[r2SCAN+rVV10] zinc indium telluride Zn5In2Te8 (space group C2, No. 5): ΔHf = -0.5 eV per atom
[HSE06] silver zinc gallium selenide AgZnGaSe3 (space group C2221, No. 20): calculated minimum direct energy gap = 1.58 eV
[r2SCAN+rVV10] ZnC3O3N5H5 (space group Cc): net magnetic moment μ = 0.0 μB/atom
[r2SCAN+rVV10] TaV4H4 (space group I4/m): compression modulus = 208 GPa
[a calculation of effective masses (r2SCAN on HSE06's structure, without spin-orbit coupling)] zinc gallium aluminum sulfide ZnGaAlS4 (space group I-4, No. 82): electron density-of-states effective mass = 0.28 m_e, hole DOS mass = 2.73 m_e, mean hole effective mass mh* = 1.28 m_e, closest approach in energy of the next band to the lowest conduction band in the vicinity of the CBM = 0.21 eV, effective electron mass mn* in the direction of lowest mass = 0.28 m_e, maximum directional electron effective mass = 0.32 m_e
[HSE06+D3] chalcopyrite BeSiAs2: ΔHf = -0.3 eV per atom
[G0W0 with spin-orbit coupling] HfGeO4 (space group I41/amd): calculated bandgap energy = 7.0 eV
[r2SCAN+rVV10] wurtzite BP (space group P63mc), (21-30) surface: surface energy σ = 1.9 J/m^2